Calculated properties

mono-F-terminated Si(111), one F per top-layer Si, etch step (*Si)SiF3 + H(g) → *Si• + SiHF3(g) (H• breaking the last Si-Si back bond; once the site has reacted with 2 F2), surface area of 1.15 nm² per cell by HSE06-D3(BJ)//r²SCAN+rVV10 with a CCSD(T) cluster correction (remark: not checked against measurements; an adsorbed atom starts beneath the surface) => adsorption energy of the reactant in the initial state, negative when bound 0.00 eV, energy of the separated products relative to the separated reactants -2.26 eV
(101) surface of α-cristobalite SiO2 with 4.9 Q³ silanols per nm², reaction O-SiH2I* + NH2 → O-SiHI* + NH3 (hydrogen abstraction by a radical; following O-H* + SiH2I2 → O-SiH2I* + HI; the grafted Si is bonded to one O of the surface), in-plane supercell area of 1.63 nm² by HSE06-D3(BJ)//r²SCAN+rVV10 with a CCSD(T) cluster correction (remark: not checked against measurements; no other adsorption site was searched) => pre-reaction adsorption energy (negative = energetically favorable) -0.58 eV
Si0.5Ge0.5(100)-(2×1), with one Cl on each dimer atom, etch step (*Ge)2GeCl2 + HCl(g) → (*Ge)GeCl3 + *GeH (HCl breaking the Ge-Ge back bond; once the site has reacted with 1 Cl2), at a site where one Ge atom starts bonded to Cl at 2.14, Cl at 2.25, Ge at 2.43, Ge at 2.53 Å, 1.22 nm² cell by RPBE//r²SCAN+rVV10 (remark: not checked against measurements; includes the strain of a crowded layer; one random arrangement of the alloy) => adsorption energy of the reactant in the initial state, negative when bound -0.14 eV, reaction energy from the separated reactants to the product -0.02 eV